| Compound | Space group | Method | ΔE$_{f}$ [eV per atom] |
|---|---|---|---|
| NbNi$_{2}$CoAl$_{2}$ | Pmma | r²SCAN+rVV10 | -0.41 |
| Sc$_{5}$YGaN$_{7}$ | R3m | r2SCAN | -1.86 |